Simulation summary

| Formula | Space group | Case | Method | Remark | Result |
|---|---|---|---|---|---|
| monoclinic NiCu$_{4}$(100) surface | C2/m | 3.6 Å slab | r²SCAN | - | work function Φ 4.9 eV |
| rhombohedral BiSbSe$_{2}$Te | R3m | atomically thin sheet, 2 layers thick | LDA | - | cleavage energy E$_{cl}$ 0.3 J/m² |
| tetragonal Co$_{2}$NiRuSi$_{8}$ | I4/mmm | - | PBE | doubtful: it includes the strain energy of another functional's geometry | excess enthalpy over a mechanical mixture of P4/mmm CoNiSi$_{4}$ and P4/mmm CoRuSi$_{4}$ 1.907 meV atom⁻¹ |
| cubic CuAlCr$_{4}$S$_{8}$ | F$\bar{4}$3m | neutral missing S atom (next to 3 Cr and 1 Cu), 28-atom simulation cell, with respect to the elemental phases | PET-OMat-S (machine-learned potential) | - | E$_{form}$ 2.7 eV |